BN (Fmm2), at 1.5 GPa; G0W0+BSE; lowest direct exciton binding energy 0.695 eV; lowest bright exciton energy 5.853 eV; refractive index at 589 nm including excitonic effects 2.124 [experimental value: BN (hBN, P63/mmc) at ambient pressure: exciton binding energy = 149 meV, or 0.149 eV (single crystal, optical absorption and cathodoluminescence); BN (phase not stated) at ambient pressure: refractive index = 2.117 (at 589 nm, cation coordination 4, mean if anisotropic)]
alpha-BaHfP2O8, +0.75% axial strain in the [001] direction; HSE06+BSE; lowest direct exciton binding energy 1.365 eV; lowest bright exciton energy 5.684 eV; refractive index at 589 nm including excitonic effects 1.776
Mg2H2O3 (P-3m1), -3% uniaxial strain along [11-20]; HSE06+BSE; lowest direct exciton binding energy 0.620 eV; lowest bright exciton energy 5.224 eV; refractive index at 589 nm including excitonic effects 1.705
LaCuS2 (P3m1); HSE06+BSE (remark: doubtful); lowest direct exciton binding energy 0.236 eV; lowest bright exciton energy 2.686 eV; refractive index at 589 nm including excitonic effects 3.211
orthorhombic SeOF2 (Pca21), under 4 GPa pressure; G0W0+BSE; lowest direct exciton binding energy 0.987 eV; refractive index at 589 nm including excitonic effects 1.839
orthorhombic SiS2, -2.25% axial strain in the [010] direction; HSE06+BSE; lowest direct exciton binding energy 0.932 eV; refractive index at 589 nm including excitonic effects 2.235
alpha-V2O5 (Pmmn), -1% biaxial strain in the (001) plane; HSE06+BSE; lowest direct exciton binding energy 1.235 eV; lowest bright exciton energy 2.949 eV
NaLa2C3O9F (P-6m2); HSE06+BSE (remark: doubtful); lowest direct exciton binding energy 1.412 eV; lowest bright exciton energy 5.258 eV; refractive index at 589 nm including excitonic effects 1.757